Task: estimate the r2SCAN result for MoCrRe2O12 [I4/mmm].
Answer: formation energy -1.7 eV/atom